First-principles data

| compound | symmetry | theory | result | observed |
|---|---|---|---|---|
| Ba₂HfSnO₆ | Fm3̄m | a calculation of effective masses (r2SCAN on HSE06's structure, without spin-orbit coupling) | hole mass in the lightest direction 2.02 mₑ; hole mass in the heaviest direction 2.02 mₑ; holes' distance to the next band at their edge 0.00 eV; electrons' least distance to the next band, among the states near their edge 0.46 eV; holes' least distance to the next band, among the states near their edge 0.00 eV; distance from the electrons' edge to the other spin's 0.00 eV | - |
| gamma-Si₃N₄ | Fd3̄m | HSE06 | calculated band gap 4.79 eV | band gap 4.8 eV (c (cubic)) |
| Cs₂TiW₃O₁₂ | R3̄m | HSE06 | volume 14.9 Å³ per atom | - |
| RbYHgS₃ | P2₁/m | r2SCAN | electronic permittivity 4.57 | - |